Compound; Symmetry; Theory; Energy of mixing from In2PAs and Al2PAs in the Pmn21 structure [meV/atom]
ordered Al0.5In0.5P0.5As0.5; Pm, No. 6; DFT-PBE; 14.33